Computed values

When a shorted capacitor of wurtzite Al0.75Y0.25N (0001) between Cu(111) electrodes (8 cation planes thick, ordered alloy with zigzag chains of the rarer cation, fcc Cu strained to fit the film, abrupt single-domain model) is calculated with PBEsol with a finer k-mesh on r2SCAN+rVV10 geometries (remark: the same calculation in r2SCAN+rVV10 missed its lab check; includes any change in the interface's bonding), the ΔΦB for electrons (P away from electrode − P toward electrode) is -0.09 eV.

When a shorted ferroelectric capacitor whose RuO2(110) electrodes meet the P4mm BaTiO3(001) film with their O planes (11 cation planes thick, ending in BaO, rutile RuO2 strained to fit the film, single domain) is calculated with LDA on r2SCAN+rVV10 geometries (remark: the same calculation in r2SCAN+rVV10 missed its lab check; an interface reacted; sensitive to spin; includes any change in the interface's bonding), the ΔΦB for electrons (P away from electrode − P toward electrode) is 0.07 eV.

We ran LDA on r2SCAN+rVV10 geometries on a shorted capacitor of polar (Pca21) Hf0.5Zr0.5O2 (001) between W(110) electrodes (8 cation planes thick, ordered alloy, bcc W strained to fit the film, abrupt single-domain model, polarization counted from cubic fluorite, with 1/2 O added and 1/2 H added for each outermost cation at its top interface, at the bottom electrode) (remark: the same calculation in r2SCAN+rVV10 missed its lab check; includes any change in the interface's bonding) and found that its ΔΦB for electrons (P away from electrode − P toward electrode) is -0.29 eV.

We ran LDA on r2SCAN+rVV10 geometries on (0001)-oriented wurtzite AlN between short-circuited (110)-oriented IrAl electrodes (8 cation layers thick, CsCl-type IrAl strained to match the film, abrupt interfaces, single domain) (remark: the same calculation in r2SCAN+rVV10 missed its lab check; the electrode is strained by up to 5.8%; sensitive to the k-mesh; includes any change in the interface's bonding) and found that its ΔΦB for electrons (P away from electrode − P toward electrode) is 0.02 eV.

We ran RPBE on r2SCAN+rVV10 geometries on a shorted capacitor of wurtzite Al0.67Sc0.33N (0001) on Pt(111) and under Al(111) (8 cation planes thick, ordered alloy with zigzag chains of the rarer cation, fcc Pt and fcc Al strained to fit the film, abrupt single-domain model, at the bottom electrode) (remark: the same calculation in r2SCAN+rVV10 missed its lab check; an electrode reconstructed; includes any change in the interface's bonding) and found that its ΔΦB for electrons (P away from electrode − P toward electrode) is -0.51 eV.

When a parallel-plate capacitor of wurtzite-type Al0.75Sc0.25N(0001) with both Cu(111) plates grounded (8 cation layers thick, ordered alloy with minority cations in zigzag chains, fcc Cu strained to match the film, abrupt interfaces, single domain) is calculated with r2SCAN+rVV10 (remark: this method missed its lab check; includes any change in the interface's bonding), the ΔΦB for electrons (P away from electrode − P toward electrode) is -0.08 eV, the Φn(P away from electrode) − Φn(P toward electrode), scaled to a thick film is -0.08 eV and the effective screening length λ_eff is -0.003 Å.

We ran PBEsol with a finer k-mesh on r2SCAN+rVV10 geometries on a short-circuited Ru(0001)/Hf0.5Zr0.5O2(111)/Ru(0001) capacitor with a polar Pca2_1 film (6 cation planes thick, ordered alloy, hcp Ru strained to fit the film, abrupt single-domain model, polarization counted from cubic fluorite, with W in place of all the outermost cations and 1 O added for each outermost cation at its top interface, at the bottom electrode) (remark: the same calculation in r2SCAN+rVV10 missed its lab check; includes any change in the interface's bonding) and found that its ΔΦB for electrons (P away from electrode − P toward electrode) is -0.19 eV.

When a metal-ferroelectric-metal stack of (001)-oriented P4mm PbTiO3 and V(001) electrodes at zero bias (16 cation planes thick, ending in TiO2 below and PbO above, bcc V strained to fit the film, abrupt single-domain model, at the top electrode) is calculated with r2SCAN+rVV10 (remark: this method missed its lab check; the electrode is strained by up to 7.9%; carriers spilled into the film in r2SCAN+rVV10, so barriers and fields reflect a pinned band edge, not the interface; sensitive to the k-mesh; includes any change in the interface's bonding), the ΔΦB for electrons (P away from electrode − P toward electrode) is -0.06 eV, the Φn(P away from electrode) − Φn(P toward electrode), scaled to a thick film is -0.06 eV and the effective screening length λ_eff is -0.003 Å.

When a shorted capacitor of wurtzite Al0.67Sc0.33N (0001) between V(001) electrodes (8 cation planes thick, ordered alloy with zigzag chains of the rarer cation, bcc V strained to fit the film, single domain) is calculated with RPBE on r2SCAN+rVV10 geometries (remark: the same calculation in r2SCAN+rVV10 missed its lab check; the electrode is strained by up to 5.4%; an interface reacted; a band edge is near the Fermi level in r2SCAN+rVV10, so carriers may spill into the film; includes any change in the interface's bonding), the ΔΦB for electrons (P away from electrode − P toward electrode) is 0.76 eV.

We ran RPBE on r2SCAN+rVV10 geometries on a parallel-plate capacitor of wurtzite-type Al0.67Sc0.33N(0001) with both Pt(111) plates grounded (8 cation layers thick, ordered alloy with minority cations in zigzag chains, fcc Pt strained to match the film, abrupt interfaces, single domain) (remark: the same calculation in r2SCAN+rVV10 missed its lab check; includes any change in the interface's bonding) and found that its ΔΦB for electrons (P away from electrode − P toward electrode) is -0.33 eV.

We ran TASK on r2SCAN+rVV10 geometries on a (001)-oriented polar orthorhombic Hf0.5Zr0.5O2 film (space group Pca2_1) between two short-circuited TiN(110) electrodes (thickness: 8 cation planes, alloy: ordered, electrodes: TiN (B1) strained to the film, model: abrupt single-domain, P reference: cubic fluorite) (remark: the same calculation in r2SCAN+rVV10 missed its lab check; includes any change in the interface's bonding) and found that its ΔΦB for electrons (P away from electrode − P toward electrode) is 1.20 eV.

We ran PBEsol on r2SCAN+rVV10 geometries on a short-circuited Mo(110)/Hf0.5Zr0.5O2(001)/Mo(110) capacitor with a polar Pca2_1 film (8 cation planes thick, ordered alloy, bcc Mo strained to fit the film, abrupt single-domain model, polarization counted from cubic fluorite, with Ti in place of all the outermost cations at its top interface, at the top electrode) (remark: the same calculation in r2SCAN+rVV10 missed its lab check; includes any change in the interface's bonding) and found that its ΔΦB for electrons (P away from electrode − P toward electrode) is -0.62 eV.

We ran PBEsol on r2SCAN+rVV10 geometries on a parallel-plate capacitor of wurtzite-type GaN(0001) with both Al(111) plates grounded (8 cation planes thick, fcc Al strained to fit the film, single domain) (remark: the same calculation in r2SCAN+rVV10 missed its lab check; an electrode reconstructed; an interface reacted; sensitive to the k-mesh; includes any change in the interface's bonding) and found that its ΔΦB for electrons (P away from electrode − P toward electrode) is -0.15 eV.

When a shorted capacitor of polar (Pca21) ZrO2 (111) between Si-ended CoSi2(111) electrodes (6 cation planes thick, fluorite-type CoSi2 strained to fit the film, abrupt single-domain model, polarization counted from cubic fluorite) is calculated with r2SCAN+rVV10 (remark: this method missed its lab check; includes any change in the interface's bonding), the ΔΦB for electrons (P away from electrode − P toward electrode) is -0.07 eV, the Φn(P away from electrode) − Φn(P toward electrode), scaled to a thick film is -0.07 eV and the effective screening length λ_eff is -0.010 Å.

When a wurtzite-structured GaN(0001) thin film with nitrogen-terminated MoN(0001) top and bottom electrodes shorted together (8 cation layers thick, NiAs-type MoN strained to match the film, abrupt interfaces, single domain) is calculated with PBEsol with a finer k-mesh on r2SCAN+rVV10 geometries (remark: the same calculation in r2SCAN+rVV10 missed its lab check; an electrode reconstructed; carriers spilled into the film in r2SCAN+rVV10, so barriers and fields reflect a pinned band edge, not the interface; includes any change in the interface's bonding), the ΔΦB for electrons (P away from electrode − P toward electrode) is -2.15 eV.

We ran PBEsol on r2SCAN+rVV10 geometries on the CoAl/Al0.67Sc0.33N/CoAl stack in short circuit ((0001)-oriented wurtzite film, Al-terminated (001) electrodes) (monodomain layer 8 cation planes thick, lower-fraction cation ordered into zigzag chains, abrupt junctions, CoAl (CsCl prototype) strained to be commensurate with the layer) (remark: the same calculation in r2SCAN+rVV10 missed its lab check; sensitive to spin; includes any change in the interface's bonding) and found that its ΔΦB for electrons (P away from electrode − P toward electrode) is -0.80 eV.